First-principles data

- dissociation of adsorbed CH2C(O)CC(C)O into adsorbed CHC(O)CC(C)O and H on Mo(321): harmonic transition-state theory on RPBE//rev-vdW-DF2 base-10 logarithm of the forward reaction rate constant in s⁻¹ at 200 °C 10.0, base-10 logarithm of the forward reaction rate constant in s⁻¹ at 300 °C 10.5, base-10 logarithm of the forward reaction rate constant in s⁻¹ at 400 °C 10.9, log10 of the reverse rate coefficient in s⁻¹ per surface site at 300 °C, for unit coverages of the reacting species 4.2
- surface decomposition of SiH2I2* to SiH2I* + I* on the Si termination of TaSi2(10-12): harmonic transition-state theory on RPBE//rev-vdW-DF2 (remark: it probably has a faster way to split) base-10 logarithm of the forward reaction rate constant in s⁻¹ at 200 °C 12.7, base-10 logarithm of the forward reaction rate constant in s⁻¹ at 300 °C 12.6, base-10 logarithm of the forward reaction rate constant in s⁻¹ at 400 °C 12.5, reactive sticking coefficient at 300 °C (log10) -5.1